When YCo4Si6 (yttrium cobalt silicide) (space group I-42m, tetragonal) is calculated with r2SCAN, the Re(ε) at 633 nm is 17 and the ε2 at 633 nm is 14. We ran r2SCAN on the Ta-Nb-Rh compound Ta4Nb5Rh (space group P4/mmm, tetragonal) and found that its interband imaginary permittivity ε″ at 0.5 eV is 114, its interband imaginary permittivity ε″ at 0.75 eV is 60, its interband imaginary permittivity ε″ at 1 eV is 45, its interband imaginary permittivity ε″ at 1.25 eV is 36, its interband imaginary permittivity ε″ at 1.5 eV is 27 and its interband imaginary permittivity ε″ at 2 eV is 18. We ran HSE06 on RbK3Cu2P2 (rubidium potassium copper phosphide) (space group Pm, monoclinic) and found that its theoretical min. direct gap is 1.91 eV and its theoretical electronic band gap Eg with SOC included is 1.85 eV. We ran r2SCAN on K3Ac2BiO6 (potassium actinium bismuth oxide) (space group C2/m, monoclinic) and found that its E_hull is 63 meV/atom, its atomisation energy per atom is 4.74 eV per atom, its crystal density is 6.33 g cm⁻³ and its formation energy per atom including spin-orbit coupling is -2.286 eV per atom. We ran r2SCAN on elpasolite Cs2F6LuNa and found that its Cs 5p electron count per atom (filled states) is 5.9, its band center ε_5p − E_VBM of occupied Cs states is -5.12 eV, its Lu 5d electron count per atom (filled states) is 1.1, its band center ε_5d − E_VBM of occupied Lu states is -2.49 eV, its Lu 4f electron count per atom (filled states) is 14 and its band center ε_4f − E_VBM of occupied Lu states is -0.30 eV. We ran r²SCAN+rVV10 on Al2BiSb (aluminum bismuth antimonide) (space group I-42d, tetragonal) and found that its band center ε_5s − E_VBM of occupied Sb states is -9.64 eV, its Sb 5p electron count per atom (filled states) is 3.6 and its band center ε_5p − E_VBM of occupied Sb states is -2.80 eV. We ran r²SCAN+rVV10 on Sr2RhAs2 (space group C2/m) and found that its CIE L* is 65, its CIELAB a* is 5, its b* (CIELAB color) is 3 and its CIE 1976 a,b chroma is 6. We ran r2SCAN on the Ta-Ni-Pd compound TaNiPd2 (space group I4/mmm, tetragonal) and found that its average volume per atom is 14.2 Å^3/atom.